DFT results

[r²SCAN] BaSrCu2S2F2 in P4mm: rms vibrational amplitude of sulfur in the c direction at 298 K = 0.103 Å, rms displacement of S perpendicular to c at 298 K = 0.096 Å, rms vibrational amplitude of fluorine in the c direction at 298 K = 0.107 Å, rms displacement of F perpendicular to c at 298 K = 0.099 Å
[r2SCAN+rVV10] LiHgPO₄ in #113: formation energy = -1.98 eV/atom
[r2SCAN+U] Zn₂Ni₃O₈ in #12, at 600 K: grain-interior phonon thermal conductivity parallel to a at 100 nm grain size = 3.5 W/(m K), lattice thermal conductivity κL of an individual 100 nm crystallite along the b axis = 5.9 W/(m K), lattice thermal conductivity along the c axis within a single 100 nm grain = 6.7 W/(m K)
[HSE06+SOC] Ca₂AgTaO₆ in #11, electron carriers: Seebeck coefficient S at T = 300 K and doping concentration 1e+18 cm⁻³ = -555 μV/K, Seebeck coefficient S at T = 300 K and doping concentration 1e+19 cm⁻³ = -359 μV/K, Seebeck coefficient S at T = 300 K and doping concentration 1e+20 cm⁻³ = -176 μV/K, Seebeck coefficient S at T = 300 K and doping concentration 1e+21 cm⁻³ = -63 μV/K
[HSE06+SOC] Mg₅CdS₆ in #12, valence-band holes: Seebeck coefficient S at T = 300 K and doping concentration 1e+18 cm⁻³ = 472 μV/K, Seebeck coefficient S at T = 300 K and doping concentration 1e+19 cm⁻³ = 279 μV/K, Seebeck coefficient S at T = 300 K and doping concentration 1e+20 cm⁻³ = 122 μV/K, Seebeck coefficient S at T = 300 K and doping concentration 1e+21 cm⁻³ = 95 μV/K
[r²SCAN] SrMnPtO₆ in #149 (remark: without LO-TO splitting): highest-frequency Γ mode without LO–TO splitting = 673 cm⁻¹
[r²SCAN] AgMg2InS4 in Cm: Ag rms displacement from equilibrium along a, ⟨u_a²⟩^(1/2), at 298 K = 0.180 Å, r.m.s. amplitude of vibration of silver parallel to the b axis at 298 K = 0.204 Å, rms vibrational amplitude of silver in the c direction at 298 K = 0.200 Å, Mg rms displacement from equilibrium along a, ⟨u_a²⟩^(1/2), at 298 K = 0.132 Å, r.m.s. amplitude of vibration of magnesium parallel to the b axis at 298 K = 0.119 Å, rms vibrational amplitude of magnesium in the c direction at 298 K = 0.125 Å
[r²SCAN] La₃CoInS₇ in #173, at 300 K: median mean free path of heat-carrying phonons = 30 nm, median group speed of heat-conducting phonon modes = 2.2 km/s, median phonon scattering time for heat-carrying modes = 12 ps